DFT results

| Compound | Space group | Case | Functional | Remark | Result |
|---|---|---|---|---|---|
| VAu3 | P4/nmm | (100) surface, 6.2 Å film | DFT-r2SCAN | - | mean distance to the nearest neighbour 2.590 Å; distance between the film's outermost nuclei 5.317 Å; shortest distance between two atoms 2.165 Å |
| monoclinic AsCa2GaGe(010) surface | P21/m, #11 | 8.3 Å thick | DFT-r2SCAN | - | mean distance to the nearest neighbour 2.613 Å; distance between the film's outermost nuclei 6.636 Å; shortest distance between two atoms 2.427 Å |
| monoclinic Ca2N3Nb(001) surface | C2/c, #15 | 5.3 Å thick | DFT-HSE06 | - | mean distance to the nearest neighbour 2.030 Å; distance between the film's outermost nuclei 4.785 Å; shortest distance between two atoms 1.857 Å |
| orthorhombic rubidium pentafluoroantimonate(III) (Rb2SbF5) | Cmcm, #63 | (001) facet, 6.8 Å thick | DFT-r2SCAN | - | mean distance to the nearest neighbour 2.236 Å; distance between the film's outermost nuclei 5.619 Å; shortest distance between two atoms 1.974 Å |
| orthorhombic AuCa3Pt2(010) surface | Cmmm, #65 | 14.7 Å thick | DFT-r2SCAN | - | mean distance to the nearest neighbour 2.967 Å; distance between the film's outermost nuclei 12.69 Å; shortest distance between two atoms 2.884 Å |
| gadolinium sesquioxide (Gd2O3) | - | slab cut parallel to the (11-20) plane, t ≈ 7 Å, outermost Gd atoms replaced with La | DFT-PBEsol | - | mean distance to the nearest neighbour 2.262 Å; height between the outermost atoms 5.836 Å; distance from a replaced site to the nearest atom of the rest of the film 2.199 Å |
| Sc2Co3Ga | P63/mmc | (10-10) surface, 4.3 Å film | DFT-r2SCAN | - | mean distance to the nearest neighbour 2.431 Å; distance between the film's outermost nuclei 3.184 Å; shortest distance between two atoms 2.218 Å |
| Ag4SnSe5 | I4/m | (001) surface, 5.5 Å film | DFT-r2SCAN | - | mean distance to the nearest neighbour 2.649 Å; distance between the film's outermost nuclei 3.160 Å; shortest distance between two atoms 2.604 Å |
| monoclinic CuInMgTe3(010) surface | Cm, #8 | 4.4 Å thick | DFT-HSE06 | - | mean distance to the nearest neighbour 2.619 Å; distance between the film's outermost nuclei 3.114 Å; shortest distance between two atoms 2.541 Å |
| Ag2GaS4Sr | - | slab cut parallel to the (100) plane, around 10 Å in thickness, indices relative to the ordered structure's axes, outermost S exchanged for Se | DFT-PBEsol | - | mean distance to the nearest neighbour 2.435 Å; height between the outermost atoms 9.716 Å; distance from a replaced site to the nearest atom of the rest of the film 2.386 Å |
| trigonal CaSb2Zn2(10-11) surface | P-3m1, #164 | 13.6 Å thick | DFT-r2SCAN | - | mean distance to the nearest neighbour 2.750 Å; distance between the film's outermost nuclei 11.02 Å; shortest distance between two atoms 2.583 Å |
| orthorhombic CHf3Sb(100) surface | Cmcm, #63 | 7.0 Å thick | DFT-r2SCAN | - | mean distance to the nearest neighbour 2.344 Å; distance between the film's outermost nuclei 5.918 Å; shortest distance between two atoms 2.160 Å |
| monoclinic In9Rh2(001) surface | P21/c, #14 | 4.8 Å thick | DFT-r2SCAN | - | mean distance to the nearest neighbour 2.618 Å; distance between the film's outermost nuclei 5.049 Å; shortest distance between two atoms 2.586 Å |
| orthorhombic Co3IrRu(010) surface | Imm2, #44 | 3.5 Å thick | DFT-PBEsol | - | mean distance to the nearest neighbour 2.399 Å; distance between the film's outermost nuclei 1.669 Å; shortest distance between two atoms 2.366 Å |
| monoclinic Co2Ga4Zr3(110) surface | C2/m, #12 | 14.9 Å thick | DFT-r2SCAN | - | mean distance to the nearest neighbour 2.451 Å; distance between the film's outermost nuclei 13.54 Å; shortest distance between two atoms 2.329 Å |
| monoclinic BiGa2In6(010) surface | C2/m, #12 | 9.4 Å thick | DFT-PBEsol | - | mean distance to the nearest neighbour 3.075 Å; distance between the film's outermost nuclei 7.264 Å; shortest distance between two atoms 2.957 Å |
| BeGeN2 | I-42d | (110) surface, 5.9 Å film | DFT-HSE06 | - | mean distance to the nearest neighbour 1.696 Å; distance between the film's outermost nuclei 4.447 Å; shortest distance between two atoms 1.612 Å |
| trigonal BiIr2O6(11-20) surface | P-31m, #162 | 10.6 Å thick | DFT-r2SCAN | not the ground state | mean distance to the nearest neighbour 1.967 Å; distance between the film's outermost nuclei 9.832 Å; shortest distance between two atoms 1.837 Å |
| rhombohedral Cd2STe4Zn3(11-20) surface | R3m, #160 | 8.6 Å thick | DFT-HSE06 | - | mean distance to the nearest neighbour 2.565 Å; distance between the film's outermost nuclei 7.539 Å; shortest distance between two atoms 2.278 Å |
| monoclinic Te3Ti2(100) surface | C2/m, #12 | 6.0 Å thick | DFT-r2SCAN | - | mean distance to the nearest neighbour 2.737 Å; distance between the film's outermost nuclei 3.733 Å; shortest distance between two atoms 2.679 Å |
| InTaO4 | Cmmm | (100) surface, 6.8 Å film | DFT-HSE06 | - | mean distance to the nearest neighbour 1.908 Å; distance between the film's outermost nuclei 6.796 Å; shortest distance between two atoms 1.772 Å |
| monoclinic Hf3S2Se6Zr | Pm, #6 | two-dimensional crystal, layer number N = 1 | HSE06+D3 | - | mean distance to the nearest neighbour 2.610 Å; height between the outermost atoms 3.232 Å; lattice constant a 3.723 Å; lattice constant b 12.88 Å |
| tetragonal CoPPd(100) surface | P4/nmm, #129 | 7.1 Å thick | DFT-r2SCAN | - | mean distance to the nearest neighbour 2.228 Å; distance between the film's outermost nuclei 5.370 Å; shortest distance between two atoms 2.139 Å |
| orthorhombic Cu2GaNi3(100) surface | Cmmm, #65 | 3.7 Å thick | DFT-r2SCAN | - | mean distance to the nearest neighbour 2.405 Å; distance between the film's outermost nuclei 1.982 Å; shortest distance between two atoms 2.398 Å |